DFT results

## La7Ta3W4O30 in R3, (11-20) surface, against: water
band alignment in G0W0 (on r2SCAN's bands) results
ionisation energy by G0W0: 8.52 eV
electron affinity by G0W0: 3.26 eV
margin for making hydrogen at pH 7 by G0W0: 0.77 eV
margin for making oxygen at pH 7 by G0W0: 3.26 eV
limiting margin for splitting neutral water by G0W0 at the most stable face: 0.77 eV

## Th5CSb3(21-30) surface in P63/mcm
r²SCAN results
work function: 3.61 eV